Computed values

Calculations on BuSH adsorbed on bare RuAl(110) (coverage 1.00 per nm², intact) with rev-vdW-DF2 (remark: the same calculation in r2SCAN+rVV10 missed its lab check; at best metastable, as a reacted form is lower in r2SCAN+rVV10) yield an energy of adsorption, negative when adsorption is favorable of -1.75 eV. With rev-vdW-DF2, we obtain for the reaction cyclo[CH(O)CHCHCHCH]* → (Cp)* + O* on Rh(111) precovered with 9.9 O per nm² (surface cell area 1.01 nm²) (remark: the layer rearranges into a higher form than its reference, and a lower one may exist; the search may have missed a lower arrangement of the layer) a d(O–C) at the transition state for the bond being cleaved of 2.02 Å, a ν_imag of the transition state (magnitude, slab frozen) of 381 cm^-1, a net charge on the adsorbate at the saddle point (Bader partitioning) of -0.38 e and a ΔE_ZPE‡ for the forward reaction of -0.09 eV. With B2GP-PLYP-D3(BJ)//ωB97X-D3(BJ), we obtain for the gas-phase reaction (AlBr3)2 → 2 AlBr3 (remark: not checked against measurements) a bond cleavage energy at 0 K of 1.31 eV. Calculations on the tetragonal P42/nmc phase of HfO2 with Y on 6.25% of the cation sublattice, 1.56% of O sites vacant for charge compensation and a further 3.12% vacant without compensation (fully relaxed, single Hf30Y2O61 SQS) with LDA (remark: not checked against measurements) yield a calculated VBM–CBM gap (counting any defect levels) of 0.9 eV. Calculations on off-center Cl on Al's site in Zr3Al (Pm-3m) with RPBE (remark: not checked against measurements) yield a formation energy relative to the most stable Cl site in the extreme Zr-rich limit, where a native defect has zero formation energy of 0.00 eV, a formation energy relative to the most stable Cl site in the extreme Al-rich limit, where a native defect has zero formation energy of 1.00 eV and an E_f − E_f,min for Cl sites at mid-range chemical potentials of 0.22 eV. With r2SCAN with semicore states, we obtain for an In atom (bonded to 5 O at 2.05 to 2.34 Å) in amorphous In-Ga-Zn-O (In:Ga:Zn = 3:1:2) (melt-quench model no. 5, without defects) (remark: such values missed their lab check, which had only other elements; a learned potential made the glass) a ¹¹⁵In NMR quadrupolar coupling parameter C_Q of -146 MHz. Calculations on a two-atom system of uncharged Ca and Nb in free space (lowest electronic state found, head-on collision, vs. center-of-mass energy) with scalar-relativistic Hartree-Fock (remark: not checked against measurements) yield a classical turning point at 1000 eV of 0.569 Å and a classical turning point at 3000 eV of 0.3888 Å. Calculations on an O atom (bonded to 1 In and 2 Zn at 1.99 to 2.04 Å) in amorphous In-Ga-Zn-O (In:Ga:Zn = 5:1:3) (melt-quench model no. 2, without defects) with r²SCAN (remark: such values missed their lab check; a learned potential made the glass) yield a ¹⁷O quadrupolar coupling constant C_Q of -4.97 MHz and an EFG asymmetry parameter η of 0.64. With GGA-PBEsol, we obtain for Si in place of Sc at the Al3Sc(111) / TaN(0001) (WC-type, Ta-terminated) coincidence interface (areal solute density 1/0.87 nm⁻², commensurate 1:4 surface cells, θ = 0°, ε(TaN) = -1.6%, -1.6%) (remark: not checked against measurements; an idealized interface, with no sites tried inside the TaN) an E_seg at the most stable segregation site, relative to a substitutional site in bulk Al3Sc (negative if bound) of -1.06 eV. Calculations on the band of the Si-H stretch of SiH bonded to Cl and two Si (one mode per cell) at the reacting site before the step Cl* + H* → HCl(g) (with one atom from each of two neighbouring top atoms that aren't dimerised (SiH-Cl and GeH-H); each site atom also has an outer H) on otherwise H-terminated Si(001)-2×1 (cell area 2.4 nm²) with r2SCAN+rVV10 yield an avg. bond length (stretching bonds) of 1.490 Å and a Cartesian force constant of the bonded pair projected onto the bond axis of 15.8 eV/Å². With transition-state theory on HSE06-D3(BJ)//r2SCAN+rVV10, we obtain for the reaction O-H* + InCp → O-In* + CpH (InCp = (cyclopentadienyl)indium) on amorphous SiO2 with 4.1 OH per nm² (1.45 nm² cell, gas at 10 Pa) (remark: r2SCAN+rVV10 missed its lab check on sticking probabilities; one patch of a glass that a learned potential made; the adsorbed and transition states count from slightly different forms of the surface; the slab has a lower form) an Arrhenius activation energy for reaction from the adsorbed state (250 °C) of 0.75 eV and a log10 of the rate constant from the adsorbed state in s⁻¹ at 250 °C of 5.7. Calculations on GaN in the P63mc structure containing 6.1×10²⁰ tin impurities per cubic centimeter on 1.39% of the gallium lattice positions (neutral dopants in a periodic supercell, undoped r2SCAN lattice parameters, without SOC) with LAK on r2SCAN geometries (remark: not checked against measurements) yield an E_F − E_C (rigid-band approximation, undoped host at the same electron concentration) of 0.929 eV and a density of states at the Fermi energy for a rigid-band model of the pristine host with equal electron density of 1.3e+21 per eV per cm³. With HSE06-D3//r2SCAN+rVV10, we obtain for H2S adsorbate on non-crystalline Ta2O5 with an areal density of 4.7 OH groups per nm² (adsorbed as the whole molecule, 0.79 per square nanometre) (remark: not checked against measurements; one small patch, and a learned potential made the glass; the surface is metastable, as it has a lower form) an energy of adsorption, negative when adsorption is favorable of -0.68 eV. With r²SCAN, we obtain for β-Ga2O3 (C2/m) with Hf on 4.17% of the Ga sites (1.6×10²¹ cm⁻³) (periodic array of neutral dopants, site beside 6 O, at the undoped r2SCAN lattice, site symmetry m, no spin-orbit coupling) (remark: not checked against measurements) a band velocity renormalization v/v_undoped at the Fermi surface (corrected for Brillouin-zone folding) of 0.99, an unfolded spectral weight at the Fermi level of 97 %, a proportion of the band's wavefunction weight on Hf sites at E = E_F of 0.8 % and a replaced-atom character of the undoped band at the Fermi surface of 2.0 %. Calculations on gaseous ZrCpF (name: (cyclopentadienyl)fluorozirconium) with binary-encounter-Bethe (BEB) theory on Hartree-Fock orbitals with an ωB97M-V threshold (remark: not checked against measurements; Hartree-Fock's electronic state may differ from DFT's) yield a total electron ionization cross section at 50 eV of 15.3 Å², a total electron ionization cross section at 70 eV of 16.2 Å², a total electron ionization cross section at 100 eV of 15.8 Å², a total electron ionization cross section at 200 eV of 12.7 Å², a total electron ionization cross section at 500 eV of 7.54 Å² and a total electron ionization cross section at 1000 eV of 4.60 Å². Calculations on the point defect Be_Al in sapphire (Al2O3) (ground-state structure at each charge state q) with DD-r2SCAN (remark: the supercell may bias an open shell's anisotropy; not checked against measurements) yield a lowest eigenvalue of the elastic dipole tensor in charge state 0 (positive for lattice expansion) of -2.2 eV, a median of the three elastic dipole tensor eigenvalues for the defect with charge 0 (positive when the crystal tends to expand) of -1.4 eV and a largest principal value of the elastic dipole tensor in charge state 0 (positive for lattice expansion) of 6.1 eV. With LDA, we obtain for P42/nmc tetragonal Hf0.5Zr0.5O2, Y on 6.25% of cation sites, compensating O vacancies on 1.56% of O sites (film constrained in plane to the (111) net of the polar phase, biaxially strained by -2%, own lowest-energy orientation, alloy modeled by one Hf15Zr15Y2O63 SQS) (remark: the same calculation in r2SCAN+rVV10 missed its lab check; the tetragonal cell is distorted, and is tetragonal only on average) an energy above the polar Pca2_1 film of -15.5 meV per formula unit. With PBE0-D3(BJ)//ωB97X-D3(BJ), we obtain for an intermediate formed when BF3 undergoes gas-phase ligand exchange with BCl3 to yield BClF2 and BCl2F (S = 0, new bonds formed and old bonds not yet broken) (remark: not checked against measurements) a relative enthalpy ΔH at 298 K (isolated reactants taken as zero) of 58.7 kJ mol⁻¹. With r2SCAN+rVV10, we obtain for a full inhibitor layer of pyrrole (bound by pyrrole → C4H4N* + ½ H2) on bare TiN(100) (1.78 nm² cell, 3.9 molecules per nm²) an average length of the C–Ti bonds anchoring the molecules to the surface of 2.60 Å, an average length of the N–Ti bonds anchoring the molecules to the surface of 2.07 Å, a mean Bader charge of the largest adsorbed fragment of a molecule of -0.59 e and a Δμ_z of the cell relative to the uninhibited surface, with z along the outward normal and positive meaning positive end outward of -1.67 e Å. With RPBE, we obtain for Al_Sc at the Σ11 (113)[1-10] symmetric tilt boundary in L1_2-ordered Al3Sc (1.11 nm² per antisite atom) (remark: not checked against measurements) an E_seg at the most stable segregation site, relative to a substitutional site in bulk Al3Sc (negative if bound) of -0.84 eV. With r2SCAN ΔSCF on r2SCAN+rVV10 geometries, we obtain for a C atom (in CO; bonded to O, and to Ir of the surface) of reacted COS (split into CO (on Ir) and S (on Ir)) on O-covered Ir(111) (0.25 ML, fcc sites, 2×2) (adsorption density 0.98 nm⁻²) (remark: its lab check passed, but had no case like this; other products may be lower) a C 1s core-electron binding energy (CEBE) from E_F on a scale anchored to one measured line of 286.10 eV. Calculations on the aqueous equilibrium [Bi(H2O)8]³⁺ + C3H3N2⁻ ⇌ [Bi(C3H4N2)(OH)(H2O)4]²⁺ + 3 H2O (ligand, in any protonation state: pyrazole) with DLPNO-CCSD(T)/CBS//B3LYP-D4 plus ωB97M-V/SMD solvation with no outer waters (remark: the same calculation in ωB97M-V/SMD missed its lab check; the method's mean absolute error on like measurements is 9.5 log units) yield a log K for binding at 25 °C of 25.4. With r2SCAN+rVV10, we obtain for butanethiol adsorbed on bare C54-TiSi2(001) (1.57 nm² cell) (remark: the slab has a lower form) a shortest adsorbate–surface S–Ti distance (S of the adsorbate, Ti of the surface) of 2.57 Å and a Q_Bader(adsorbate) of -0.09 e. With transition-state theory on rev-vdW-DF2//r2SCAN+rVV10, we obtain for the reaction [C2H5O]* + MoCl5 → Cl* + [C2H5O]MoCl4 at a full inhibitor layer of ethanol (bound by EtOH → C2H5O* + ½ H2; 5.7 per nm²) on bare Ru(0001) (1.57 nm² cell, gas at 10 Pa) (remark: not checked against measurements; a lower path may exist; from a constrained structure, not a true saddle; the products lie above the transition state; the top may be a constrained point on the way into the layer; with estimated vibrations) a base-10 logarithm of the reactive sticking coefficient, 400 °C of -2.6. Calculations on wurtzite Al0.67Sc0.33N with La on 16.7% of the cation sites ((0001) film at -3% biaxial strain, one quasi-random Al24Sc16La8N48 cell, uniform polarization reversal through the layered hexagonal structure) with r²SCAN (remark: the same calculation in r2SCAN+rVV10 missed its lab check; real films switch at far lower fields) yield an intrinsic coercive field from max. dE/dP along the path, forward switching of 38.2 MV/cm and an intrinsic switching field from the maximum slope of the energy path, backward of 39.1 MV/cm. Calculations on interstitial N in wurtzite ZnO (P63mc) (charge +1, spin 1, about Cs symmetry, nucleus: O with 1 N at 1.25 Å and 2 Zn at 2.11 to 2.13 Å, 1.25 Å from the atom with the most spin) with r2SCAN on HSE06 geometries yield an eQV_zz/h at the ¹⁷O nucleus of -7.00 MHz and a Voronoi atomic spin population ρ of 0.558 electrons. With PBE0-D3(BJ)//ωB97X-D3(BJ), we obtain for the gas-phase dissociative electron attachment e⁻ + AlMeI → AlI + CH3⁻ (remark: not checked against measurements) a 0 K thermochemical threshold energy of 1.70 eV. Calculations on the gas-phase dissociative ionization e⁻ + SiHMe2Cl → SiHMe2 + Cl⁺ + 2 e⁻ with B2GP-PLYP-D3(BJ)//ωB97X-D3(BJ) (remark: not checked against measurements) yield a 0 K thermochemical threshold energy of 17.77 eV. With LC-ωPBE, we obtain for a •Si≡C_3 centre near the polar-face 4H-SiC/SiO2 interface (0.8 Å into the 4H-SiC from interface 1, the Si face, (0001), of 4H-SiC against SiO2, total charge 0, reaction: Si• + H2 → Si-H + H) (remark: one path at one site in one model; the released atom ends up bonded, not free; the same calculation in HSE06 missed its lab check) a forward reaction barrier of 1.07 eV, a backward barrier of 2.48 eV and a ΔE_rxn of -1.42 eV. With r2SCAN with half a core hole, we obtain for an O atom (neighbours Zn at 2.14 Å (which has 4 O), In at 2.28 Å (6 O), In at 2.30 Å (6 O), In at 2.33 Å (6 O), In at 2.42 Å (6 O)) in amorphous InGaZnO4 cooled from the melt at 3 K/ps (pristine, quenched model 4, 1 eV broadening, energies calibrated against the measured ZnO peak) (remark: not checked against measurements; a learned potential made the glass) a X-ray absorption cross-section σ at O K-edge peak 1 of 2 of 1.42 Mb and an O K-edge absorption cross section at the 2nd of 2 peaks of 0.80 Mb. With r2SCAN+rVV10, we obtain for SrHfO3 crystallized in a perovskite lattice (epitaxial (001) film, in-plane biaxial strain of +3%, orthorhombic Pnma) (remark: not checked against measurements) a strain energy referenced to the fully relaxed, stress-free cell of 126.0 meV per formula unit and an average biaxial stress (+ tensile, − compressive) of 9.9 GPa. Calculations on the reaction In(CH3)2* + F* + CH4(g) → In(CH3)3* + HF(g) at a top In atom (originally bonded to 6 F) on InF3(01-12) (1.17 nm² cell) with r2SCAN+rVV10 (remark: not checked against measurements; a state may be metastable) yield a reaction energy of the ligand uptake step of 2.34 eV.